cyclo-CH2CHCHCHCHCH adsorbed on Ru(0001) by rev-vdW-DF2 => shortest C–Ru bond length between adsorbate and surface 2.14 Å, longest C-C bond length in the adsorbate 1.51 Å